Within PBE0-D3(BJ)//ωB97X-D3(BJ), the gas-phase dissociation TiCl4(SMe2) → TiCl4 + Me2S (remark: not checked against measurements) is found to have a dissociation energy at 0 K of 0.57 eV.
Within ωB97M-V/SMD//B3LYP-D4, the rupture by the aqueous HF2⁻ anion of the silicon-silicon bond in the Si(OSiH3)3-SiH3 cluster used to model silicon covered by its native oxide (associative attack at 1 molar etchant, with 3 more water molecules included explicitly) (remark: this method missed its lab check) is found to have an electronic energy of the post-reaction complex with respect to the separated reactants of -186.3 kJ mol⁻¹.
Cd on Hf's site in monoclinic HfO2 (P21/c) (in its lowest form at each charge) was studied in DD-r2SCAN (remark: not checked against measurements), where its lowest principal value of the defect elastic dipole, q = -2, Fermi energy at the valence-band maximum (expansion positive) equals 7.5 eV, its intermediate principal value of the elastic dipole tensor (positive = expansive) for charge state -2, Fermi level at the VBM equals 9.3 eV and its maximum eigenvalue of the elastic dipole tensor Pij for q = -2 and EF = E_VBM (positive = expansive) equals 17.4 eV.
gaseous YCl3⁻ (doublet, anion of: yttrium trichloride) was studied in ωB97X-D3(BJ), where its distance between the central Y atom and a coordinating Cl atom equals 2.507 Å and its chlorine–yttrium–chlorine angle equals 115 °.
The reaction Si-O + HF → Si-F + H-O of one molecule with one Si-O bond in Hf2Si2O5N2 in the amorphous state (at one 1.6 Å bond picked for a low transition state, with the attacked Si bonded to 3 O and 1 N, and the leaving O to 1 Si and 1 Hf at an angle of 137° to the bond, at the transition state) was studied in r2SCAN+rVV10 (remark: a learned potential made the glass; other bonds change too; the highest of 2 saddles; the attacked bond doesn't fully break), where its imaginary vibrational frequency with the remaining glass atoms frozen equals 132 1/cm, its distance between the attacked Si and the leaving O equals 1.69 Å, its distance from the molecule-derived F to the attacked Si site equals 2.62 Å, its r(F_mol···H_transferred) equals 1.68 Å and its O(leaving)–H(transferred) distance equals 1.00 Å.
Within DFT-r2SCAN, Al_i migration in TiB2 (#191) is found to have a Bader charge on Al at the saddle point of 1.89 e, an Al magnetic moment at the saddle point of 0.0 μB, a V_rel (saddle point) of 18.2 Å3, a minimum Al-B distance at the transition state of 1.95 Å and a minimum Al-Ti distance at the transition state of 2.10 Å.
A Cl atom (in AlCl2; bonded to Al; accepting an H bond from O; one of 2 alike) of the adsorbed product of the step O-H* + AlCl3 → O-AlCl2* + HCl on α-cristobalite SiO2(101) slab with single (Q3) silanols at a coverage of 4.9 nm⁻² (at a coverage of 0.61/nm²) was studied in r2SCAN ΔSCF on r2SCAN+rVV10 geometries (remark: not checked against measurements; the product may have lower forms), where its Cl 2p3/2 binding energy shift relative to Cl bonded to Al in gas-phase AlCl3 equals -1.31 eV, its initial-state part of BE(Cl 2p3/2) − BE(2p3/2 of Al-bonded Cl in AlCl3 gas) equals -0.66 eV and its electronic relaxation part of the chlorine 2p3/2 XPS shift, referenced to Cl attached to Al in AlCl3 vapour equals -0.65 eV.
Within r2SCAN+rVV10, a shorted capacitor of polar (Pca21) Hf0.5Zr0.5O2 (001) between B-ended TiB2(0001) electrodes (8 cation planes thick, ordered alloy, AlB2-type TiB2 strained to fit the film, abrupt single-domain model, polarization counted from cubic fluorite, at the interface that the polarization points away from) (remark: not checked against measurements) is found to have a number of contacts from film O to electrode B, normalized by interface area of 12.6 per nm², a shortest O(film)–B(electrode) distance of 1.47 Å, a mean contact distance between the film's oxygen and the electrode's boron atoms of 1.51 Å, a number of contacts from film Zr to electrode B, normalized by interface area of 7.6 per nm², a shortest Zr(film)–B(electrode) distance of 2.62 Å and a mean contact distance between the film's zirconium and the electrode's boron atoms of 2.79 Å.